Calculated properties

compound; symmetry; functional; bulk modulus B0 [GPa]; measured
Cr5O12 (chromium oxide); Pbcn; r2SCAN+U; 68; -
NaAl3Si3O11; Cc; r2SCAN meta-GGA; 66; -
V2Cr2C3 (vanadium chromium carbide); Cmcm; r2SCAN meta-GGA; 236; -
barite-type KClO4; -; r2SCAN meta-GGA; 22; bulk modulus = 19.3 GPa
Sc2Se2S; Fddd; r2SCAN meta-GGA; 55; -
Li3Cu2O4 (lithium copper oxide); C2/m; r2SCAN meta-GGA; 73; -
Ta6AlSb (tantalum aluminum antimonide); Pm-3; r2SCAN meta-GGA; 193; -
HfTi5N5; C2/m; r2SCAN meta-GGA; 248; -
FeAlSi; Fddd; r2SCAN meta-GGA; 143; -
Rb-Zn-Bi compound RbZnBi; P6_3/mmc; r2SCAN+rVV10; 25; -
KMgBO3; P2_13; r2SCAN meta-GGA; 62; -
CaLa2Ag4Zn2Al5; Immm; r2SCAN meta-GGA; 74; -